Calculated properties

Q: What does r2SCAN+rVV10 give for the band of the bend of OH bonded to Ga and In (the higher in wavenumber of 2 such; one mode per cell) at the reacting site before the step O-H* + Si2Cl6 → O-Si(SiCl3)Cl2* + HCl (SiCl3 = trichlorosilyl) on amorphous InGaZnO4 surface with 6.9 OH groups per nm² (1.2 nm² per periodic cell) (remark: not checked against measurements; one small patch, and a learned potential made the glass)?
A: The integrated IR absorption intensity per cell, polarised along the surface normal is 8.0 km/mol.

Task: estimate the DFT (PBEsol) result for the band of the skeletal bend at C bonded to O and Ru (mixed with the skeletal bend at Ru bonded to two C and three O; the higher in wavenumber of 2 such; 2 modes per cell) at the reacting site after the step O-Ru(C5H5)(CO)2* + H2O → O-Ru(OH)(CO)2* + CpH (earlier: RuCpEt(CO)2 binds at O-H and loses Et as C2H6) on OH-terminated α-cristobalite SiO2(101) with 4.9 single Si-OH groups per nm² (1.6 nm² per periodic cell) (remark: not checked against measurements; the product may have lower forms).
Answer: integrated IR absorption intensity per cell, polarised along the surface normal 1.4 km/mol